First-principles data

Formula  Space group  System  Method  Remark  Result
zirconium disilicide  Cmcm, no. 63  cleavage on the (010) plane, C49 structure, axes c < a < b, a cut that shares one atomic plane's atoms between the two sides, with Si outermost on both sides  r2SCAN+rVV10 on r2SCAN geometries  not checked against measurements  ideal work of separation to form two surfaces relaxed with (1×1) periodicity 3.99 J m⁻²
clean (111) surface of rhodium  -  O atom (bonded to C; O-C 1.18 Å; one of 4 alike) of intact adsorbed dicobalt hexacarbonyl tert-butylacetylene, adsorption density 1.01 nm⁻²  RPBE ΔSCF on r2SCAN+rVV10 geometries  its lab check passed, but had no case like this; partly dissociated, with a bond stretched by over 18%; at best metastable, as a reacted form is lower  O 1s binding energy (referenced to the Fermi level, calibrated to one measured line) 530.89 eV
zinc selenide  -  zinc-site aluminum paired with zinc-site lithium, charge 0, Cs symmetry, atom: the defect's Al, with 4 Se as neighbours  r2SCAN  -  maximum eigenvalue of the atom's 3×3 on-site Hessian block (all other atoms frozen) 11.5 eV/Å²; second-largest eigenvalue of the single-atom Hessian (all other atoms frozen) 10.0 eV/Å²; minimum principal value of the onsite force-constant tensor Φ$_{ii}$ (all other atoms clamped) 9.86 eV/Å²
diamond (carbon)  -  substitutional chromium dopant, charge 0, spin 1, about Td symmetry, nucleus: C with 4 C at 1.54 to 1.56 Å, 2.96 Å from the atom with the most spin, mean of 12 alike  PBEsol on HSE06 geometries  -  isotropic HFCC for ¹³C -0.48 MHz; dipolar ¹³C hyperfine coupling constant T (A∥ = a$_{iso}$ + 2T) 0.77 MHz; atomic spin population (Voronoi partitioning) 0.000 electrons
gallium phosphide  -  gallium-site zinc paired with a phosphorus vacancy, ground-state configuration in each charge state  DD-r2SCAN  not checked against measurements  algebraically smallest eigenvalue of P$_{ij}$, the elastic dipole tensor, in the +2 charge state with E$_{F}$ at the valence-band edge (positive if the crystal expands) 7.6 eV; middle principal elastic dipole moment at charge +2, Fermi level at VBM (sign convention: positive expands the crystal) 10.6 eV; elastic dipole tensor, max. principal value (q = +2, E$_{F}$ at VBM, > 0 for expansion) 10.6 eV
amorphous indium gallium zinc oxide with an atomic ratio of In:Ga:Zn = 3:2:1  -  In atom (bonded to 6 O at 2.10 to 2.41 Å), pristine structure from quench run 3  r2SCAN with semicore states  such values missed their lab check, which had only other elements; a learned potential made the glass  C_Q(¹¹⁵In) -143 MHz
GaP:Si (F-43m, N_Si = 3.9×10²⁰ cm⁻³, 1.56% of Ga sites)  -  regularly spaced neutral dopants, constrained to the pristine r2SCAN cell, no SO coupling  r2SCAN  the same calculation in HSE06 missed its lab check  optical effective mass of the undoped host in the rigid-band approximation at the same electron concentration 0.396 m₀; unscreened plasma energy E$_{p}$ for an equal density of conduction electrons in the frozen band structure of the undoped crystal 1.16 eV
AlAs (F-43m) with Se on 6.25% of the As sites (1.4×10²¹ cm⁻³)  -  periodic array of neutral dopants, at the undoped r2SCAN lattice, no spin-orbit coupling  LAK on r2SCAN geometries  not checked against measurements  free electrons per dopant 1
S-adsorbed Al(100) (θ = 18.9 S/nm², initially adsorbate-free surface)  -  reaction 1/2 S2(g) → S(surface), cell area 1.27 nm²  r2SCAN+rVV10  this method missed its lab check; a rebuilt layer, which a real surface needn't reach  coverage-averaged reaction energy, 0 → this coverage -2.70 eV; mean energy change of the reaction on going from 12.6 nm⁻² to this coverage -2.76 eV
As$_{2}$Se$_{3}$ (amorphous)  -  one Ar atom, lowest-energy site in one cell, centered 2.69 Å from the nearest atom of the pristine glass, shortest contact Ar–Se 3.35 Å  rev-vdW-DF2 on r2SCAN+rVV10 geometries  not checked against measurements; a learned potential made the glass  insertion energy (from the gas phase, negative when bound) 0.05 eV
slab of GaN with SiO$_{2}$-covered polar faces  -  N atom (bonded to 1 Ge at 1.87 Å and 3 Ga at 1.97 to 2.02 Å; bonded to the added Ge; 1.4 Å into the GaN from the interface at the Ga face (0001) of GaN) at a Ga dangling bond (backed by three N) with Ge in place of the Ga (charge +1; spin moment 1 μB; 0.7 Å into the GaN from the interface at the Ga face (0001) of GaN) in a stack  PBEsol ΔSCF on HSE06 geometries  atoms' shifts narrowly missed their lab check; one small model of the interface  initial-state contribution to the N 1s core-level shift relative to the mean line position inside defect-free GaN 0.63 eV; total N 1s BE shift minus its initial-state part (ref. mean line inside defect-free GaN) -0.11 eV
α-cristobalite SiO$_{2}$(101) with a single-silanol density of 4.9 nm⁻²  -  band of the O-H stretch of weakly hydrogen-bonded OH bonded to Si (the higher in wavenumber of 2 such; 2 modes per cell) at the reacting site after the step O-Ru(C5H5)* + HCOOH → O-Ru(O2CH)* + CpH (earlier: RuCp2 binds at O-H and loses Cp as CpH), simulation cell of 1.6 nm²  rev-vdW-DF2  such values missed their lab check in r2SCAN+rVV10; the product may have lower forms  intensity-weighted harmonic frequency ΣI_iω_i/ΣI_i 3610 1/cm
the reaction SiH2I2* → SiH2I* + I* on Si-terminated Mo3Si(110) precovered with 3.7 PF3 per nm²  -  1.35 nm² cell  harmonic transition-state theory on optB88-vdW//rev-vdW-DF2  the same calculation in rev-vdW-DF2 missed its lab check on clean surfaces' barriers; the layer rearranges into a higher form than its reference, and a lower one may exist; only an estimate, as no saddle converged  log10 k$_{fwd}$ (s⁻¹) at 200 °C 11.8; log10 k$_{fwd}$ (s⁻¹) at 300 °C 11.9; log10 k$_{fwd}$ (s⁻¹) at 400 °C 11.9; log10(k$_{rev}$/s⁻¹) at 300 °C, per site at unit coverages 6.8; log10 of the unblocked reaction probability per gas-surface encounter at 300 °C (no blocking by the layer) 0.0
the gas-phase addition WOF4 + HF → W(OH)F5  -  -  ωB97X-D3(BJ)  -  ΔS$_{r}$(T = 298 K, P = 1 bar) -119.3 J/(mol K); change in zero-point energy on reaction 6.5 kJ mol⁻¹
aqueous In(NH$_{2}$)$_{2}$(NH$_{3}$)-NHIn(NH$_{2}$)$_{2}$(NH$_{3}$) + HF + H$_{3}$O⁺ reaction (In–N cleavage, InN cluster model)  -  via initial addition of the incoming ligand to the metal, 1 M etchant as a preformed complex, 3 added explicit waters  PBE0-D3(BJ)/SMD//B3LYP-D4  this method missed its lab check; includes the metal's uptake of water; the metal may hold too few waters; forms with a further bridge, which can be much lower, were left out  free energy of the pre-reaction complex with respect to the isolated reactants at 25 °C -387.5 kJ mol⁻¹; free energy of the In–F bond-forming transition state TS1 relative to the isolated reactants at 25 °C -357.5 kJ mol⁻¹; Gibbs free energy of the intermediate (bond intact, new non-water ligand on the metal) relative to the separated reactants at 25 °C -403.5 kJ mol⁻¹; Gibbs energy of the In–N cleavage transition state (TS2) at 25 °C measured from the reactants at infinite separation -324.0 kJ mol⁻¹; Gibbs free energy of the product complex relative to the separated reactants at 25 °C -393.5 kJ mol⁻¹
Ti substituting for Ni at the coincidence interface of NiAl(110) with bcc Ta(110)  -  one solute atom per 0.70 nm², matched at 2:3 surface cells, rotated by 0°, Ta strained by 0.1% and 0.1%  r2SCAN  not checked against measurements; an idealized interface, with no sites tried inside the Ta  E$_{seg}$ at the most stable segregation site, relative to a substitutional site in bulk NiAl (negative if bound) -0.89 eV